Task: estimate the GGA-PBEsol result for a neutral Cu vacancy in RbK4CuO2Se (P4/mmm) (36-atom cell).
Answer: avg. 1NN radial relaxation around the defect (+ outward, − inward) 0.167 angstrom and maximum displacement of a host atom from its unrelaxed position 0.167 angstrom

Task: estimate the r²SCAN result for a neutral Pd vacancy (site 3 of 4) in Pd7Cu4In (P-1) (24-atom cell).
Answer: avg. 1NN radial relaxation around the defect (+ outward, − inward) -0.041 angstrom and maximum displacement of a host atom from its unrelaxed position 0.198 angstrom

Task: estimate the r2SCAN+D3(BJ) result for a neutral Se vacancy (site 1 of 2) in In2TeSe (P3m1) (32-atom cell).
Answer: avg. 1NN radial relaxation around the defect (+ outward, − inward) -0.242 angstrom and maximum displacement of a host atom from its unrelaxed position 0.242 angstrom

Task: estimate the r²SCAN result for a neutral P-on-Se antisite defect in CuGePSe (R3m) (28-atom cell).
Answer: avg. 1NN radial relaxation around the defect (+ outward, − inward) -0.138 angstrom and maximum displacement of a host atom from its unrelaxed position 0.172 angstrom

Q: What does r²SCAN give for a neutral Pt vacancy (5-fold site) in Sr2Pt3InGe4 (P-4m2) (30-atom cell)?
A: The avg. 1NN radial relaxation around the defect (+ outward, − inward) is -0.049 angstrom and the maximum displacement of a host atom from its unrelaxed position is 0.196 angstrom.

Task: estimate the r²SCAN result for the neutral Th vacancy in CoThSb (F4̄3m) (48-atom cell).
Answer: avg. 1NN radial relaxation around the defect (+ outward, − inward) -0.168 angstrom and maximum displacement of a host atom from its unrelaxed position 0.168 angstrom

Q: What does r²SCAN give for the neutral Zn vacancy in ZnFe₄Ta (F4̄3m) (24-atom cell)?
A: The avg. 1NN radial relaxation around the defect (+ outward, − inward) is -0.012 angstrom and the maximum displacement of a host atom from its unrelaxed position is 0.047 angstrom.

Task: estimate the GGA-PBEsol result for the neutral B vacancy (3-fold site) in AlMn₃B₄ (Pmmm) (32-atom cell).
Answer: avg. 1NN radial relaxation around the defect (+ outward, − inward) -0.091 angstrom and maximum displacement of a host atom from its unrelaxed position 0.094 angstrom